Re2N [P63/mmc]
functional: r2SCAN meta-GGA
volume: 11 Å³ per atom

BaSrCdF6 [Imm2]
functional: PET-MAD-S 1.6 (machine-learned potential)
softest optical mode frequency at q = 0 (negative if unstable): 72.54 cm-1

Ti2CGe MAX phase [P63/mmc], +1.5% biaxial strain in the (10-10) plane
functional: rev-vdW-DF2
volume: 14 Å³ per atom

MgCoGa [I4mm], lattice parameters set to MgRuGa values
functional: DFT (PBEsol)
avg. NN distance r_NN: 2.538 Å
average Co-site bond length (4 nearest neighbors): 2.467 Å

Ga5N3O3 [Pmm2]
functional: MS0
ΔH_f: -1.1 eV/atom

ZrAg2 [I4/mmm]
functional: MS2
calculated electronic band gap: 0.0 eV

Rb2HgSe [Fm-3m], lattice parameters set to Cs2HgSe values
functional: WC
calculated electronic band gap: 1.8 eV

IrGe [P213]
functional: HSE06 hybrid DFT
calculated electronic band gap: 0.0 eV
observed: IrGe (phase not stated): band gap = 0 eV (a metal, no gap)

MgCd2Te3 [Cmc21], under uniaxial strain of -2.25% in the [001] direction
functional: DFT (PBEsol)
remark: doubtful
mean electronic dielectric constant ε_∞: 7.297
static refractive index n(0) averaged over directions: 2.701

Cd2Fe3Si [R-3m], +1.6% (0001) biaxial strain
functional: DFT (PBEsol)
remark: without LO-TO splitting
highest-frequency Γ mode without LO–TO splitting: 414 cm-1

TlMgGaI2Br4 [C2]
functional: AM05
remark: doubtful: it includes the strain energy of another functional's geometry
ΔH_f: -0.9 eV/atom

Ba4PoTe3 [Pm-3m], +0.8% (001) biaxial strain
functional: DFT (PBEsol)
static k value: 13